Calculated properties

Y6AsS4 [Cmcm] by hybrid DFT (HSE06) => DOS within ~0.4 eV of EF 0.451 states/eV per atom
N1 O3 Zr6 [R32], R32 order with 50% unlike pairs by DFT (PBEsol) => DOS within ~0.4 eV of EF 0.415 states/eV per atom, E − E(R3 ordering) 4.323 meV/atom